1. monoclinic AlNbO4, (100)-oriented surface, 11.6 Å thick film: PET-OMAD-S (machine-learned potential) specific surface energy 1.45 J/m²